Computed values

Mo at the Σ5 (210)[001] symmetric tilt grain boundary in fcc Ir, one solute atom per 0.83 nm²; r2SCAN (remark: this method missed its lab check); minimum segregation energy over all sites, relative to a substitutional site in bulk Ir (negative if bound): -0.09 eV